Computed values

crystal, system, method, remark, "O 1s binding energy shift in the initial-state approximation, relative to the O mean in the pristine film [eV]", initial-state O 1s core-level shift (CLS) from the same atom's binding energy in the pristine structure [eV]
amorphous InGaZnO4, "O atom (bonded to 1 In and 3 Zn; 3.71 Å from the defect) at interstitial H (charge +1; as a hydroxyl; nearest metals Ga at 2.3 Å, Ga at 2.4 Å, Zn at 2.6 Å, Zn at 2.6 Å and Ga at 2.9 Å)", r2SCAN meta-GGA, "not checked against measurements; a learned potential made the glass; without the cell's charged background, about 0.2 eV higher per unit of positive charge; with the core hole its sign may differ", -0.52, 0.16